Calculated properties

| crystal | system | functional | remark | Ti 2p3/2 core-level binding energy (CLBE, from the surface's pre-adsorption vacuum level, aligned to one measured peak) [eV] |
|---|---|---|---|---|
| bare (101) surface of anatase TiO₂ | surface Ti atom (bonded to 5 O, and to I of the adsorbate; 0.6 Å below the adsorbate-free surface's top heavy atom) beside reacted SiH2I2 (split into H2ISi (on O and Ti) and I (on Ti)), at a coverage of 0.86/nm² | HSE06 ΔSCF on r2SCAN+rVV10 geometries | its lab check passed, but had no case like this; its calibration, in a metal, may not carry over; other products may be lower; less sure for a transition metal in a compound | 463.42 |